PBE gives Rb2Pb2S3 (C2/c) a crystal density of 3.84 g/cm^3 and an E_coh of 3.19 eV per atom.

rev-vdW-DF2 gives In2ZrBr6 (Fm-3m) a crystal density of 4.64 g/cm^3 and an E_compound − E_competing phases of 20 meV per atom.

Experiment gives Ti2FeS4 (C2/m) a density of 3.95 g/cm³ (heideite). r²SCAN predicts that heideite (Ti2FeS4) has a crystal density of 3.92 g/cm^3, an E_compound − E_competing phases of 2 meV per atom, an E_coh of 5.02 eV per atom and a Fermi-level density of states of 0.39 per eV per atom.

PBE predicts that InPt4Tm (No. 216) has a crystal density of 15.99 g/cm^3, an E_compound − E_competing phases of 91 meV per atom and a Fermi-level density of states of 0.63 per eV per atom.

In the lab, Mg3BN3 (P63/mmc) shows a density of 2.4 g/cm³ (hexagonal, Mg3BN3(I), low-pressure phase, calculated from lattice parameters). r²SCAN gives Mg3BN3 (P63/mmc) a crystal density of 2.41 g/cm^3, an E_compound − E_competing phases of 16 meV per atom and an E_coh of 4.71 eV per atom.

In the lab, CoPS (pyrite-type derivative, tetragonal) shows a density of 5.08 g/cm³ (298 K, X-ray density). PBE predicts that pyrite-type CoPS has a crystal density of 5.10 g/cm^3, an E_compound − E_competing phases of 12 meV per atom and an E_coh of 4.43 eV per atom.

r²SCAN predicts that TiSc2O2S2 (No. 194) has a crystal density of 3.94 g/cm^3 and an E_compound − E_competing phases of 31 meV per atom.

When Tl3AsSe3 (R3m) is measured, the density is 7.7 g/cm³. r2SCAN+rVV10 gives Tl3AsSe3 (No. 160) a crystal density of 7.63 g/cm^3, an E_compound − E_competing phases of -24 meV per atom and an E_coh of 2.97 eV per atom.

r²SCAN predicts that Fe3Na2As4 (No. 72) has a crystal density of 5.00 g/cm^3, an E_compound − E_competing phases of 70 meV per atom, an E_coh of 3.32 eV per atom and a Fermi-level density of states of 0.30 per eV per atom.

r2SCAN+rVV10 gives Ba3Zr2O9 (No. 36) a crystal density of 5.78 g/cm^3 and an E_coh of 6.17 eV per atom.

Experiment gives CoO2H (NaHF2 type, R-3m) a density of 4.92 g/cm³ (X-ray density, X-ray powder diffraction). r2SCAN+rVV10 predicts that CoO2H (No. 31) (ISPIN = 1) has a crystal density of 5.66 g/cm^3 and an E_coh of 4.54 eV per atom.

r²SCAN predicts that NbZr2EuN4 (No. 166) has a crystal density of 7.98 g/cm^3, an E_compound − E_competing phases of 55 meV per atom, an E_coh of 6.52 eV per atom and a Fermi-level density of states of 0.40 per eV per atom.

PBE predicts that InCu2La2 (No. 127) has a crystal density of 7.02 g/cm^3, an E_compound − E_competing phases of -7 meV per atom, an E_coh of 3.91 eV per atom and a Fermi-level density of states of 0.76 per eV per atom.

r2SCAN+rVV10 gives PtBa3Se5 (No. 193) a crystal density of 6.46 g/cm^3, an E_compound − E_competing phases of 152 meV per atom and an E_coh of 4.52 eV per atom.

r²SCAN predicts that Na2Ni3(PO4)2(OH)2 (C2/m) has a crystal density of 3.85 g/cm^3, an E_compound − E_competing phases of -16 meV per atom and an E_coh of 4.80 eV per atom.

rev-vdW-DF2 predicts that Br2N2H6 (No. 166) has a crystal density of 2.58 g/cm^3.

r²SCAN gives HgCa2As2 (No. 139) a crystal density of 4.84 g/cm^3, an E_compound − E_competing phases of 73 meV per atom and an E_coh of 3.03 eV per atom.

r²SCAN predicts that mixed-valence perovskite AuCsI3 has a crystal density of 5.51 g/cm^3, an E_compound − E_competing phases of -48 meV per atom and an E_coh of 2.42 eV per atom.

r2SCAN+rVV10 gives Be3BC (No. 166) a crystal density of 2.43 g/cm^3, an E_coh of 5.23 eV per atom and a Fermi-level density of states of 0.026 per eV per atom.

r²SCAN predicts that BePt2Sc (No. 123) has a crystal density of 13.02 g/cm^3, an E_compound − E_competing phases of 110 meV per atom, an E_coh of 5.78 eV per atom and a Fermi-level density of states of 0.29 per eV per atom.

r²SCAN predicts that CrMnRbS2 (No. 131) has a crystal density of 3.83 g/cm^3, an E_compound − E_competing phases of 16 meV per atom and an E_coh of 3.77 eV per atom.

r2SCAN+rVV10 predicts that K2CrBr4 (Cmce) has a crystal density of 3.40 g/cm^3, an E_compound − E_competing phases of 11 meV per atom and an E_coh of 3.19 eV per atom.

PBE predicts that Zn2Mn (No. 191) has a crystal density of 7.27 g/cm^3, an E_compound − E_competing phases of 48 meV per atom, an E_coh of 2.01 eV per atom and a Fermi-level density of states of 0.42 per eV per atom.

PBE gives GdCs5O4 (No. 146) a crystal density of 4.45 g/cm^3, an E_compound − E_competing phases of 56 meV per atom and an E_coh of 3.54 eV per atom.